DFT results

Crystal  Symmetry  Functional  Mean electron effective mass [m_e]
K3TlMn2Br8  No. 164  r2SCAN+U+rVV10  2.70
K3Ca2MoO6  No. 12  r2SCAN+U  8.50
Zn4B6O12S  No. 217  r²SCAN  0.52
RbPaBr5  No. 15  r2SCAN+rVV10  14.00
C20H20I2N8  No. 2  r2SCAN+rVV10  33.00
CaMn2O4  No. 2  r2SCAN+U  1.50
Hf2RhIrAs2  No. 6  r²SCAN  0.10
YVO3  No. 15  r2SCAN+U  15.00